Simulation summary

Crystal & Space group & System & Method & Remark & Result & lab value \\
\hline
Mo2SiTeSe5 & P2 & - & r2SCAN+rVV10 & - & magnetic moment 0.0 μ_B/atom & - \\
Sr4Ga6O12Te & I-43m & - & r2SCAN & - & modulus of rigidity 23 GPa; Young's modulus E 63 GPa & - \\
In5Bi3 & I4/mcm & - & r2SCAN+rVV10 & - & bulk elastic modulus 48 GPa & - \\
MgAl & Pmma & spin-orbit: if heavy & r2SCAN & - & ω_log 21.1 meV; clean-limit λL (r2SCAN, SOC-corrected where applicable) 27 nm; r2SCAN superconducting coherence length in the clean limit, including any spin-orbit correction 2299 nm; λ⟨ω²⟩ (r2SCAN, with any SOC correction) 252 meV² & - \\
Ti3AgN & Pm-3m & - & r2SCAN & - & ρ_calc 6.24 g cm⁻³; E_compound − E_competing phases 30 meV atom⁻¹; cohesion energy 5.21 eV per atom; DOS at EF 0.49 per eV per atom & - \\
(5 1 0) ZnIn4ON4 surface & Cmc2_1 & - & r2SCAN+rVV10 & - & surface formation energy 1.5 J m-2 & - \\
Ta4C3SCl & R3m & - & r2SCAN & - & bulk elastic modulus 86 GPa & - \\
BaCu & P6_3/mmc & - & r2SCAN+rVV10 & - & ρ_calc 4.79 g cm⁻³; E_compound − E_competing phases -14 meV atom⁻¹; cohesion energy 3.20 eV per atom; DOS at EF 0.51 per eV per atom & - \\
(1 0 -1) HgIn2Te2 surface & P2_1/m & - & r2SCAN+rVV10 & perhaps lowered by a distortion & surface formation energy 0.4 J m-2 & - \\
Ti2V2O9 & C2/c & - & r2SCAN & - & modulus of rigidity 83 GPa; Young's modulus E 211 GPa & - \\
Y9CdTaMo5O32 & P2 & - & PBEsol & - & ρ_calc 5.83 g cm⁻³; E_compound − E_competing phases 19 meV atom⁻¹ & - \\
ordered CaGe0.5Si1.5 & Imm2 & - & r2SCAN & - & magnetic moment 0.0 μ_B/atom & - \\
CdZn2Se2Br2 & P-4m2 & - & r2SCAN & - & ΔHf -0.9 eV per atom & - \\
(0001) PbTbF5 surface & P3m1 & - & r2SCAN & - & surface formation energy 0.3 J m-2 & - \\
ordered CdSe0.25S0.75 & I-42m & - & r2SCAN+rVV10 & - & ΔHf -0.8 eV per atom & - \\
YCrWO6 & P312 & - & r2SCAN & - & mean atomic volume 12 Å³ per atom & - \\
NaNb2O4F2 & P3_221 & - & r2SCAN & - & ΔHf -2.9 eV per atom & - \\
YBi2O4Cl & P4/mmm & - & r2SCAN+rVV10 & - & ρ_calc 7.66 g cm⁻³; E_compound − E_competing phases -85 meV atom⁻¹; cohesion energy 5.07 eV per atom & - \\
Ca4SnO6 & R-3c & - & HSE06 & - & ΔHf -2.6 eV per atom & - \\
(0 0 1) SrMg2N2 surface & Pnma & - & r2SCAN & - & ionization potential 2.5 eV & - \\
WMoSe2S2 & P-6m2 & (0001) surface & r2SCAN+rVV10 & - & surface formation energy 0.2 J m-2 & - \\
(2 1 0) Tm3S4 surface & Pmmm & - & r2SCAN+rVV10 & - & surface formation energy 0.8 J m-2 & - \\
2H-tungsten diselenide & - & - & r2SCAN+D4 & - & bulk elastic modulus 49 GPa & bulk modulus 72 GPa \\
HfW6O12 & R-3 & - & HSE06 & - & calculated direct gap Eg^dir 0.75 eV & - \\